Q: What does DFT (PBEsol) give for the band of the torsion of OH bonded to Mo (one mode per cell) at the reacting site before the step O-MoCl3(OH)* + H2O → O-MoCl2(OH)2* + HCl (earlier: MoCl5 binds at O-H and loses Cl as HCl, then H2O replaces the grafted group's Cl with OH, releasing HCl) on α-cristobalite SiO2(101) with 4.9 single silanols per nm² (1.6 nm² cell) (remark: not checked against measurements; less sure, as it couples to atoms that were held)?
A: The IR intensity per cell from the dynamic dipole normal to the surface is 20 km/mol.